Computed values

crystal; space group; method; remark; E_f [eV/atom]
cubic AuW3; #223; HSE06; -; 0.43
tetragonal CrO12W3; #107; HSE06; doubtful: it includes the strain energy of another functional's geometry; -1.78
LuCoAl4; Cmcm; r²SCAN; doubtful: it includes the strain energy of another functional's geometry; -0.48
KLi3Ta4O12; Im-3; r²SCAN; -; -2.94
hexagonal CaO3Ru; #194; GGA-PBEsol; -; -1.81
monoclinic PtS4Sn; #13; GGA-PBEsol; -; -0.47
orthorhombic AlGa2Sb3; #22; GGA-PBEsol; -; 0.02
BaPt4O8; R-3m; r2SCAN-L; doubtful: it includes the strain energy of another functional's geometry; -0.86
triclinic CsHP; #1; SevenNet-0 (machine-learned potential); doubtful: it relaxed to a cell whose proportions differ from the given one's by over 8%; -0.43
rhombohedral Cu3Se2Te2V; #160; MACE-MPA-0 (machine-learned potential); -; -0.38
tetragonal Co2Si2Ti; #139; MS1; -; -0.55
Fe3Pt8; C2/m; AM05; doubtful: it includes the strain energy of another functional's geometry; -0.15